Ru on the Zr site (Ru_Zr) in monoclinic ZrO2 (charge +1, spin 3/2, about C1 symmetry, nucleus: Ru with 6 O at 1.87 to 2.06 Å, part of the defect and with the most spin) was studied in PBEsol on HSE06 geometries (remark: transition-metal guests' couplings missed their lab check; the orbital term is left out, and may be large), where its isotropic ¹⁰¹Ru hyperfine coupling a equals 43.5 MHz and its axial ¹⁰¹Ru hyperfine coupling b (A∥ = a + 2b) equals -2.21 MHz.